Simulation summary

| Crystal | Case | Theory | Average length of the stretching bonds [Å] |
|---|---|---|---|
| α-cristobalite SiO2(101) surface with 4.9 single silanol groups per nm² | band of the O-H stretch of OH bonded to Si (the lower in wavenumber of 2 such; one mode per cell) at the reacting site before the step O-SiH2I* + H2O → O-SiH2(OH)* + HI (earlier: SiH2I2 binds at O-H and loses I as HI), cell covering 1.6 square nanometres | rev-vdW-DF2 | 0.979 |
| Si(111)–CH3 at 100% coverage of the Si atop sites | band of the Si-C stretch of CH3 bonded to Si (mixed with the motion of the slab's own bonds; 9 modes per cell), cell covering 1.2 square nanometres | rev-vdW-DF2 | 1.917 |